1. YLuN2 (P-3m1), S substituting for N (next to 6 Y), 16.7% S: DFT-r2SCAN cell length a 3.458 Å, cell parameter along the c axis 17.34 Å, average distance from the impurity site to the 6 nearest atoms 2.747 Å, ΔV_atom/V_atom 6.630 %